With r²SCAN, we obtain for RbPt(SO4)2 (space group P-1) a calculated smallest direct band-gap energy Eg,dir of 0.64 eV and a calculated energy gap including spin-orbit interaction of 0.35 eV.